First-principles data

| compound | space group | case | functional | result |
|---|---|---|---|---|
| Nb₂WSi₆ | No. 21 | - | DFT-r2SCAN | volume per atom 14.1 Å³ per atom |
| MgTaCu₄ | No. 216 | - | r2SCAN+SOC | ΔHf 0.10 eV atom⁻¹ |
| HfZrCoNi | No. 38 | under biaxial strain of +1% in the (001) plane | DFT-PBEsol | theoretical band gap Eg 0.00 eV |
| GaAl2N3 | Imm2 | -0.75% uniaxial strain along [001] | DFT-r2SCAN | elastic strain energy 0.353 meV atom⁻¹; axial stress under uniaxial loading (tensile positive) -1.409 GPa |